Within DFT-PBEsol, MgTa3C4 in Pm-3m is found to have a ΔH_f of -0.4 eV/atom.
Within r2SCAN+rVV10, KLaS2 in R-3m is found to have a ΔH_f of -2.2 eV/atom.
Within DFT-r2SCAN, V2SiO4 in P-3m1 is found to have a ΔH_f of -2.5 eV/atom.
Within DFT-r2SCAN, U3Ir2Si4 in C2/m is found to have a ΔH_f of -0.7 eV/atom.